* Ba2In3Sn [Cm]: DFT (r2SCAN) nearest neighbours (In–In) 2.95 Å, nearest neighbours (In–Sn) 3.01 Å, nearest neighbours (Ba–In) 3.57 Å, nearest neighbours (Ba–Sn) 3.58 Å
* calcium silver chromium chloride CaAgCrCl₆ [P-31c, trigonal]: r²SCAN+U nearest neighbours (Cr–Cl) 2.38 Å, nearest neighbours (Ca–Cl) 2.72 Å, nearest neighbours (Ag–Cl) 2.77 Å
* ordered V₃Sn₀.₅Si₀.₅ [Pm-3, cubic]: DFT (r2SCAN) mean Bader charge (V) 0.44 e, mean Bader charge (Sn) -1.30 e, mean Bader charge (Si) -1.37 e
* La₅Mg₄In₄ intermetallic [I4/m, tetragonal]: DFT (r2SCAN) states at the Fermi level 0.62 per eV per atom
* cesium tin chloride Cs₃Sn₄Cl₁₂ [Im-3m, cubic], 119Sn Mössbauer parameters: r²SCAN+rVV10 isomer shift against CaSnO3 or SnO2 (Sn) 3.77 mm/s, quadrupole splitting (Sn) -0.14 mm/s, field gradient Vzz (Sn) 1.65 ×10²¹ V/m², field gradient's asymmetry (Sn) 0.00
* Sc₄IrZn₂Al intermetallic [R-3m, rhombohedral]: DFT (r2SCAN) resistivity times mean free path along worst axis 21.2 ×10⁻¹⁶ Ω m²
* Y₄Pd₃Ga intermetallic [Pmm2, orthorhombic]: DFT (r2SCAN) interband ε2 (3 eV) 7.8, interband ε2 (5 eV) 6.8
* CsHf2Br9 [P2/c]: r²SCAN+rVV10 bulk modulus 13 GPa
* Sc₁₁Sb₃O₂₄ [P1, triclinic]: DFT (r2SCAN) electrons per atom (filled shells, O 2p) 5.0, band centre from the valence band top (filled shells, O 2p) -1.98 eV
* V₄Mo₃Fe intermetallic [P4/mmm, tetragonal]: DFT (r2SCAN) mean Bader charge (V) 0.68 e, mean Bader charge (Mo) -0.66 e, mean Bader charge (Fe) -0.74 e
* Co₃Ir intermetallic [Cmmm, orthorhombic]: DFT (r2SCAN) elastic constant (C44) 168 GPa, elastic constant (C55) 80.6 GPa, elastic constant (C66) 161 GPa
* strontium rhodium germanide Sr₃Rh₄Ge₄ [Immm, orthorhombic]: DFT (r2SCAN) energy of formation -0.75 eV per atom